DFT results

At the ωB97X-D3(BJ) level, gaseous GaO2⁺ (triplet, cation of: gallium dioxide) (remark: a ground state's spin is unsure) shows a r(Ga-O) (center to ligand) of 1.748 angstrom and an O–Ga–O angle of 180 degrees. At the harmonic transition-state theory on RPBE//rev-vdW-DF2 level, the reaction SiH2SiH2* → 2 SiH2* on Si-terminated C49-TiSi2(021) (axes a < c < b) (remark: the saddle has no imaginary mode on a rigid slab; an earlier saddle may be higher) shows a log10 of the forward rate constant in s⁻¹ at 200 °C of 4.9, a log10 of the forward rate constant in s⁻¹ at 300 °C of 6.3, a log10 of the forward rate constant in s⁻¹ at 400 °C of 7.3 and a common logarithm of the rate constant of the back reaction in s⁻¹ per site, at 300 °C and unit coverages of 10.7. At the HSE06 on r2SCAN geometries level, an O atom (neighbours Zn at 2.04 Å (which has 4 O), In at 2.07 Å (6 O), In at 2.24 Å (5 O), In at 2.29 Å (5 O); 2.71 Å from the defect) at an O vacancy (charge 0; the missing O was bonded to 3 In; nearest metals In at 1.3 Å, In at 1.9 Å, In at 2.6 Å, In at 3.6 Å and Zn at 3.8 Å) in amorphous oxide with a metal composition of In:Ga:Zn = 3:1:2 (remark: such values missed their lab check; a learned potential made the glass) shows a ¹⁷O C_Q of -2.69 MHz and a quadrupolar asymmetry parameter ηQ of 0.54. At the r2SCAN+rVV10 level, Ba-substituted polar orthorhombic HfO2 with Ba on 6.25% of cation sites and 3.12% of the O sites vacant to compensate it ((001) film, 0% biaxial strain, one Hf30Ba2O62 SQS) shows an effective CN of Ba of 6.7, an average length of bonds to Ba of 2.600 angstrom, an effective CN of Hf of 6.5, an average length of bonds to Hf of 2.125 angstrom, an effective CN of O of 3.2 and an average length of bonds to O of 2.126 angstrom. At the HSE level, an O vacancy near the interface of amorphous HfO2 on amorphous InGaZn4O7 (0.6 Å into the amorphous InGaZn4O7 from interface 1, total charge +2, reaction: H in the O vacancy + H on a nearby anion → the vacancy + H2) (remark: one path at one site in one model; the products have a lower arrangement; not checked against measurements) shows a back-reaction barrier, Eb,rev of 0.04 eV and a total-energy change from initial to final state of 0.82 eV. At the r²SCAN level, an interstitial O2 molecule in amorphous In-Ga-Zn oxide (In:Ga:Zn = 2:3:1) (remark: a learned potential made the glass; not checked against measurements, and a related check on crystals missed) shows a standard deviation over sites beside voids of the effective correlation energy U of 0.34 eV. According to RPBE//rev-vdW-DF2, the reaction Co(tmeda)* → Co* + tmeda* on Al/Co-terminated CoAl(110) (tmeda: tetramethylethylenediamine) (remark: may include the slab's own magnetism; the program warned about an electronic state; no saddle was found on the path) has a barrier along the proposed path, relative to the adsorbed reactant of 1.54 eV. According to HSE, a Si dopant on a N site in AlN (aluminum nitride) (charge 0, spin 1/2, about C1 symmetry, nucleus: N with 4 Al at 1.88 to 1.91 Å, 3.13 Å from the atom with the most spin, mean of 2 alike) has an atomic p spin population ρp (PAW sphere) of 0.049 electrons. According to scalar-relativistic CCSD(T), an isolated pair of neutral Cr and Ga atoms (lowest electronic state found, head-on collision, by centre-of-mass energy) (remark: not checked against measurements) has a r_min at 1 eV of 1.948 angstrom, a r_min at 3 eV of 1.782 angstrom, a r_min at 10 eV of 1.523 angstrom, a r_min at 100 eV of 0.992 angstrom, a r_min at 300 eV of 0.750 angstrom and a r_min at 1000 eV of 0.530 angstrom. At the r²SCAN level, the Lu-rich antiphase boundary on (1 0 0) with displacement vector 1/2[1 -1 0] in L12 Al3Lu shows a r_max of the interstitial voids (to the nearest nucleus) of 2.10 angstrom. At the LAK ΔSCF on r2SCAN geometries level, an O atom (neighbours Ga at 1.95 Å (which has 5 O), Zn at 2.00 Å (5 O), In at 2.15 Å (5 O), In at 2.37 Å (6 O)) in a-InGaZnO4 cooled at a rate of 3 × 10¹² K/s (quenched sample no. 1, free of defects) (remark: not checked against measurements; a learned potential made the glass) shows a core-electron binding energy shift ΔCEBE of O 1s from the O mean in the defect-free film of -0.29 eV. At the transition-state theory on rev-vdW-DF2//r2SCAN+rVV10 level, the reaction Ru(tmm)(CO)3 → Ru(CO)3* + tmm* (Ru(tmm)(CO)3 = tricarbonyl(trimethylenemethane)ruthenium) at a full inhibitor layer of benzenethiol (bound by PhSH → C6H5S* + ½ H2; 5.4 per nm²) on pristine Cu(111) (1.48 nm² slab cell, gas phase at 10 Pa) (remark: not checked against measurements; a surface atom is drawn up, over an unknown barrier; from a constrained structure, not a true saddle; its electronic state is in doubt; the final products' energy is unknown; with estimated vibrations) shows a log₁₀ of the net reaction rate per surface site (s⁻¹) at 150 °C, side reactions ignored of -38.1, a log₁₀ of the net reaction rate per surface site (s⁻¹) at 250 °C, side reactions ignored of -30.9 and a log₁₀ of the net reaction rate per surface site (s⁻¹) at 350 °C, side reactions ignored of -26.0. At the LDA level, t-phase (P42/nmc) ZrO2 with Al and Ga dopants on 6.25% and 6.25% of the cation sites and compensating vacancies on 3.12% of the O sublattice (zero stress, one Zr28Al2Ga2O62 special quasirandom structure (SQS)) (remark: not checked against measurements; the tetragonal cell is distorted, and is tetragonal only on average) shows a shortest pseudocubic lattice parameter of 5.005 angstrom, an intermediate pseudocubic lattice constant of 5.029 angstrom and a longest pseudocubic axis of 5.107 angstrom. According to ωB97M-V//ωB97X-D3(BJ), gaseous V(SiH2Cl)Cl3 has a 2S + 1 of the lowest-energy spin state of 2. At the r2SCAN on HSE06 geometries level, an interstitial Ti atom in β-silicon nitride (charge +2, spin 1, about S6 symmetry, nucleus: Ti with 6 N at 2.39 Å, part of the defect and with the most spin) (remark: transition-metal guests' couplings missed their lab check; much of the isotropic part may be the PAW potential's error; the orbital term is left out, and may be large; in a test radical the isotropic part was over 25% off the all-electron value) shows an isotropic part of the ⁴⁷Ti hyperfine tensor of 16.3 MHz. According to PBE0-D3(BJ) on r2SCAN+rVV10 geometries, the reaction Si-N + NH3 → Si-NH2 + H-N of one molecule with one Si-N bond in hydrogenated amorphous silicon nitride (SiN:H) with 20% H (modelled as Si44N62H26) (at one 1.79 Å bond picked for a low transition state and for a low product, with the attacked Si bonded to 1 H and 3 N, and the leaving N to 1 H and 2 Si at angles of 109° and 136° to the bond) (remark: the glass is a bond-switching model) has a theoretical E_LUMO − E_HOMO at Γ for the starting cell without the molecule of 6.19 eV, a theoretical Γ-point band gap of the supercell in the pre-reaction complex of 6.08 eV, a theoretical band gap Eg at Γ for the transition structure of 6.07 eV and a theoretical product-state energy gap of the cell at the Gamma point of 5.98 eV. According to rev-vdW-DF2, solid Ru(C5Me5)2 (molecular crystal, space group Cmce, 2 formula units per primitive cell, hypothetical packing copied from the Fe analogue) has a mean Ru-C bond length of 2.181 angstrom, a closest intermolecular C···C contact of 3.42 angstrom, a min. intermol. C-H dist. of 2.85 angstrom and a closest intermolecular H···H contact of 2.37 angstrom. According to ωB97X-D3(BJ), the transition state of the gas-phase reaction Hf(CH3)2Cp2 + cyclo[OSiH2OSiH2] → Hf(OSiH2OSiH2CH3)(CH3)Cp2 (singlet path; second reactant: a molecular model of a siloxane ring of two Si; surface modeled: silica) has a length of the breaking Hf–C bond of 2.45 angstrom, a Mayer bond index of the breaking Hf···C bond of 0.74, a length of the breaking Si–O bond of 1.70 angstrom, a Mayer bond index of the breaking Si···O bond of 0.87, a length of the forming Hf–O bond of 2.26 angstrom and a BO_Mayer(Hf–O) of the forming bond of 0.27. At the optB88-vdW//rev-vdW-DF2 level, SiBrCl3* on Si-terminated TaSi2(10-12) (remark: the same calculation in rev-vdW-DF2 missed its lab check) shows an adsorption energy, with more negative values meaning stronger binding of -0.56 eV and an energy of formation from HCl(g), SiH4(g), HBr(g) and H2(g) of -3.77 eV. According to GGA-PBEsol, a 2-atom Ag cluster on bare MgO(100) (lowest form found, unreacted with the surface) (remark: the same calculation in r2SCAN+rVV10 missed its lab check) has an energy gain per atom on clustering of isolated adatoms (positive if clustering is favorable) of 0.83 eV, a detachment energy of one atom to an isolated adatom of 1.67 eV, a formation energy per atom relative to the bulk metal of 1.63 eV and an average energy per atom needed to remove all atoms of the cluster from the surface to vacuum as free atoms of 1.46 eV. According to rev-vdW-DF2, HCOOH on O/Mo(110) at an O precoverage of 6.2 atoms/nm² (in-plane cell area 1.12 nm²) (remark: the layer rearranges into a higher form than its reference, and a lower one may exist) has a smallest bond length between O of the adsorbate and Mo of the surface of 2.11 angstrom, a smallest bond length between C of the adsorbate and Mo of the surface of 2.31 angstrom, a longest O-C bond length in the adsorbate of 1.45 angstrom, an internal C-H bond length of the adsorbate of 1.10 angstrom and an internal O-H bond length of the adsorbate of 1.00 angstrom. At the transition-state theory on r2SCAN+rVV10 level, the ligand transfer F* + Hacac → acac* + HF, which hands acac to a top Zn atom (originally bonded to 4 F and 1 O) on fluorinated wurtzite ZnO(10-10), with 11.9 F per nm² (1.34 nm² cell) (remark: this method missed its lab check on barriers; a higher saddle may lie on the way; the products lie above the transition state; the surface is metastable, as it has a lower form) shows a log10 k_ads→TS (s⁻¹) at 150 °C, adsorbed state as reactant of 6.9, a log10 k_ads→TS (s⁻¹) at 250 °C, adsorbed state as reactant of 7.9 and a log10 k_ads→TS (s⁻¹) at 350 °C, adsorbed state as reactant of 8.6. According to B3LYP-D4/C-PCM, aqueous-phase HF attack cleaving the B–O linkage of a BF2-OSi(OH)3 cluster representing borosilicate glass (3 extra explicit H2O, [etchant] = 1 M, associative pathway) (remark: this method missed its lab check; rough, as its top isn't a saddle) has a Gibbs free energy increase at 25 °C between the two points that define the ωB97M-V barrier of 96.3 kJ mol⁻¹. According to r²SCAN, the O2 interstitial in amorphous Ga-Zn oxide with a cation ratio of Ga:Zn = 5:1 (void-adjacent site whose q = 0 configuration is triplet O2 with neither O metal-bound) (remark: a learned potential made the glass; not checked against measurements, and a related check on crystals missed; one site in one model) has an effective correlation energy U_eff of 0.46 eV. At the binary-encounter-Bethe (BEB) theory on Hartree-Fock orbitals with an ωB97M-V threshold level, gaseous InH2(NEt2) (name: (diethylamido)dihydridoindium) (remark: not checked against measurements) shows a total EI cross section (8 eV) of 0.0545 Å², a total EI cross section (10 eV) of 0.479 Å², a total EI cross section (12 eV) of 1.07 Å², a total EI cross section (15 eV) of 2.71 Å², a total EI cross section (20 eV) of 6.54 Å² and a total EI cross section (30 eV) of 12.1 Å². According to CCSD(T)//PBE0-D3(BJ), the gas-phase reaction Al(tBu)3 → AlH(tBu)2 + Me2C=CH2 (remark: the same calculation in ωB97M-V missed its lab check) has a ΔH‡ (298 K), one step of 128.0 kJ mol⁻¹. At the ωB97M-V//ωB97X-D3(BJ) level, gaseous Si(OH)3 (name: trihydroxosilicon) (remark: not checked against measurements) shows a vertical ionization energy of 8.08 eV, an IE_ad of 6.60 eV, an EA (vertical) of 0.72 eV, an adiabatic electron affinity Eea of 1.44 eV and a VDE (anion) of 2.25 eV. According to RPBE//r2SCAN+rVV10, the reaction C4H10O3P* + H2 → BuPO3H2 + H* at a full inhibitor layer of butylphosphonic acid (bound by BuPO3H2 → PC4H10O3* + ½ H2; 5.7 per nm²) on pristine Ru(0001) (A = 1.57 nm² per cell) (remark: r2SCAN+rVV10 missed its lab check on layers' densities and losses) has a TS energy relative to separated reactants of 1.16 eV, an E(adsorbed products) − E(separated reactants) of 0.87 eV and a ΔEr for non-interacting reactants going to non-interacting products, with the surface annealed of -2.47 eV. According to transition-state theory on HSE06-D3(BJ)//r2SCAN+rVV10 (no better than guessing on published processes), the initial uptake of HfCl4 with no inhibitor on Si(100)-(2×1):Cl with one Cl per dimer atom versus amorphous SiO2 with 4.1 OH nm⁻² (precursor partial pressure 10 Pa) (remark: r2SCAN+rVV10 missed its lab check on sticking probabilities; first steps on ideal surfaces, not a film's selectivity; one patch of a glass that a learned potential made; the limits are for a further step that takes 1 s or no time; the slab has a lower form; this approach missed its lab check on selectivity; uptake on Cl-terminated Si is rough) has a log10 relative uptake rate (Cl-terminated Si vs. SiO2, 150 °C, lower limit) of -37.4, a log10 relative uptake rate (Cl-terminated Si vs. SiO2, 250 °C, lower limit) of -33.3, a log10 relative uptake rate (Cl-terminated Si vs. SiO2, 350 °C, lower limit) of -30.5, an upper bound of log₁₀ of the uptake rate on chlorine-terminated silicon relative to SiO2 at 150 °C of -27.7, an upper bound of log₁₀ of the uptake rate on chlorine-terminated silicon relative to SiO2 at 250 °C of -23.3 and an upper bound of log₁₀ of the uptake rate on chlorine-terminated silicon relative to SiO2 at 350 °C of -20.3. At the r2SCAN+rVV10 level, the 5-cation-layer free-standing R3 HfO2(111) slab (indexed with a = 5.1 Å, b = 5.1 Å, c = 5.1 Å, no adsorbates, positive and negative faces defined by the polarization of the unrelaxed slab) (remark: this method missed its lab check; the film left that phase as it relaxed, and what it became depends on the search) shows a relative change in interlayer spacing from the bulk value for cation layers 1 and 2 (layer 1 at the positive face of the polarisation) of -1.4 %, a relative change in interlayer spacing from the bulk value for cation layers 2 and 3 (layer 1 at the positive face of the polarisation) of -0.9 %, a relative change in interlayer spacing from the bulk value for cation layers 3 and 4 (layer 1 at the positive face of the polarisation) of -0.9 % and a relative change in interlayer spacing from the bulk value for cation layers 4 and 5 (layer 1 at the positive face of the polarisation) of -1.3 %. According to CCSD(T)//ωB97X-D3(BJ), the gas-phase dissociative ionization e⁻ + Al(OEt) → Al + OEt⁺ (rearranged) + 2 e⁻ (remark: not checked against measurements) has a thermochemical threshold at 0 K of 11.39 eV. According to GGA-PBEsol, La-substituted polar orthorhombic Hf0.5Zr0.5O2 with La on 6.25% of cation sites and 1.56% of the O sites vacant to compensate it (zero stress, one Hf15Zr15La2O63 special quasirandom structure (SQS)) (remark: not checked against measurements) has a theoretical energy gap (counting any defect levels) of 3.47 eV.